| Compound | Symmetry | Theory | Result |
|---|---|---|---|
| Fe₅Pt₆Al | Cmmm, orthorhombic | r2SCAN meta-GGA | total magnetic moment per atom 1.48 μB per atom |
| ScCu₉Ga₂ | R3̄m, rhombohedral | r2SCAN meta-GGA | Im ε_inter at ħω = 3 eV 10; Im ε_inter at ħω = 5 eV 6.3 |
| Mg₇In₂Ga₂ | C2/m, monoclinic | r2SCAN meta-GGA | In-site V_zz 6.97 ×10²¹ V/m²; electric field gradient asymmetry η at the indium nucleus 0.26; modulus of the indium nuclear quadrupole coupling e²Qq/h 130 MHz; highest ν_NQR(In) 21.6 MHz; Ga-site V_zz -5.79 ×10²¹ V/m²; electric field gradient asymmetry η at the gallium nucleus 0.91 |
| Ba2PtRhO6 | C2/m | r2SCAN meta-GGA | density of states at the Fermi level 0.34 per eV per atom |
| CrZrNbO6 | P42nm | r2SCAN+U | mean atomic spin moment of chromium including its induced spin density 3 μB |
| GaCrF₆ | R3̄, rhombohedral | r2SCAN+U | ∂E_g/∂p 70.4 meV/GPa; calculated slope of E_g versus the natural logarithm of volume -2.62 eV; calculated derivative of the smallest direct gap with respect to ln V -2.62 eV; logarithmic volume derivative of the magnetic moment 0.00; hydrostatic bulk modulus 37.2 GPa |
| CuIrO₄ | I4₁md, tetragonal | HSE06 hybrid DFT | calculated bandgap energy 0.90 eV |
| C₁₆H₂₄N₆O₁₀ | P1̄, triclinic | r2SCAN+rVV10 | volume 8.4 Å^3/atom |
| CaNbO₃ | R3c, rhombohedral | r2SCAN meta-GGA | Im ε_inter at ħω = 0.5 eV 2.8; Im ε_inter at ħω = 0.75 eV 1.7; Im ε_inter at ħω = 1 eV 1.8; Im ε_inter at ħω = 1.25 eV 1.4; Im ε_inter at ħω = 1.5 eV 1.1; Im ε_inter at ħω = 2 eV 0.56 |
| Ca₆Si₂O | Fm3̄m, cubic | r2SCAN meta-GGA | electron effective mass for density of states calculations 0.39 mₑ; conduction-band effective DOS at 300 K 6e+18 per cm³; energy separation between the two lowest conduction bands 0.00 eV; effective mass of a hole (m*_h) 2.1 mₑ; density-of-states mass m_d* for holes 8.7 mₑ; N_V (300 K) 6.4e+20 per cm³ |
| Ac₂UNpO₈ | P1̄, triclinic | r2SCAN meta-GGA | uranium site moment 0.88 μB; neptunium site moment 1.83 μB |
| Cs₂NaMn(CN)₆ | P2₁/c, monoclinic | r2SCAN shifted to the HSE06 gap | zero-frequency electronic refractive index 1.63; high-frequency dielectric constant ε_∞ 2.65; refractive index at 589 nm 1.65; optical birefringence (λ → ∞) 0.012; birefringence Δn at 589 nm 0.014; direct absorption onset at α = 1 μm⁻¹ 2.68 eV |
| YNiSb | P6₃/mmc, hexagonal | r2SCAN meta-GGA | density of states at the Fermi energy including spin-orbit interaction 0.42 per eV per atom |
| SrTa₂Ir₂ | I4/mmm, tetragonal | r2SCAN meta-GGA | Im ε_inter at ħω = 3 eV 11; Im ε_inter at ħω = 5 eV 11 |
| ScNi₄Ga₂ | Fmmm, orthorhombic | r2SCAN meta-GGA | unscreened free-electron (Drude) plasma energy 4.12 eV; lowest bare plasma energy over all polarisations 3.58 eV; energy of the lowest plasmon mode 15.75 eV; plasmonic FOM (−Re ε/Im ε) at 633 nm 0.16; solar absorptance at zero transmittance 39 %; VLT (10 nm film) 32 % |
| Pt₃Cu₃Zn₂ | Pmmm, orthorhombic | r2SCAN meta-GGA | Im ε_inter at ħω = 3 eV 11; Im ε_inter at ħω = 5 eV 6.2 |